First-principles data

formula & symmetry & case & method & remark & isotropic ¹³C hyperfine coupling constant [MHz] & axial component b of the carbon-13 hyperfine tensor (A∥ = a + 2b) [MHz] \\
\hline
4H-SiC & P6$_{3}$mc & boron incorporated on the carbon sublattice, 4H polytype, charge 0, spin 1/2, on the quasi-cubic site of C, about C1 symmetry, nucleus: C with 4 Si at 1.89 to 1.91 Å, 3.06 Å from the atom with the most spin, mean of 2 alike & r2SCAN on HSE06 geometries & in a test radical the isotropic part was over 25% off the all-electron value & 23.2 & 10.7 \\